Computed values

Task: estimate the PET-OMAD-S (machine-learned potential) result for the Si3CGe2(11-20) surface (P3m1) (7.3 Å film).
Answer: surface energy γ 0.75 J m⁻²

Q: What does GGA-PBEsol give for the Rh4NiZn(010) surface (C2/m) (3.9 Å film)?
A: The surface energy γ is 2.79 J m⁻².

Task: estimate the PET-MAD-S 1.6 (machine-learned potential) result for the (110) surface of Cu8In (I4/mmm) (11.0 Å film).
Answer: surface energy γ 1.83 J m⁻²

Q: What does r²SCAN give for the L10 AuCu(101) surface (P4/mmm) (19.9 Å film)?
A: The surface energy γ is 1.07 J m⁻².

Q: What does HISS give for the Ba2SrTaO6(010) surface (C2/m) (9.1 Å film) (remark: doubtful: it includes the strain energy of another functional's geometry)?
A: The surface energy γ is 0.98 J m⁻².

Task: estimate the r²SCAN result for the ordered CdS0.5Te0.5(11-20) surface (R3m) (8.7 Å film).
Answer: surface energy γ 0.26 J m⁻²

Task: estimate the GGA-PBEsol result for the Sc2RuZn4(100) surface (P4/nmm) (10.0 Å film).
Answer: surface energy γ 1.66 J m⁻²

Task: estimate the HSE06 result for the Ba4SbTe2Cl(100) surface (I4/mmm) (6.9 Å film).
Answer: surface energy γ 0.26 J m⁻²

Task: estimate the HSE06 result for the Ba2CaAu(11-20) surface (R3m) (8.9 Å film) (remark: doubtful: it includes the strain energy of another functional's geometry).
Answer: surface energy γ 0.37 J m⁻²

Task: estimate the PET-OMat-S+D3(BJ) (machine-learned potential) result for the K2MgSnTe4(100) surface (I-42m) (8.6 Å film).
Answer: surface energy γ 0.32 J m⁻²

Q: What does SevenNet-l3i5 (machine-learned potential) give for the ordered Sr0.5Ca2.5Mg2(110) surface (P4/mmm) (11.1 Å film)?
A: The surface energy γ is 0.34 J m⁻².

Q: What does HSEsol give for the MgScCu2(110) surface (Fm-3m) (6.7 Å film) (remark: doubtful: it includes the strain energy of another functional's geometry)?
A: The surface energy γ is 1.35 J m⁻².

Q: What does GGA-PBEsol give for the (001) surface of FePtNi (C2) (10.6 Å film)?
A: The surface energy γ is 2.10 J m⁻².

Task: estimate the EAM (force field) result for the TiTa8(100) surface (I4/mmm) (14.7 Å film).
Answer: surface energy γ 2.47 J m⁻²

Q: What does HISS give for the Cu2GeO3(010) surface (Cc) (15.9 Å film) (remark: doubtful: it includes the strain energy of another functional's geometry)?
A: The surface energy γ is 1.10 J m⁻².

Q: What does PBEsol+D3 give for the Al2B2P3As(11-20) surface (P3m1) (3.5 Å film) (remark: doubtful: it includes the strain energy of another functional's geometry)?
A: The surface energy γ is 0.65 J m⁻².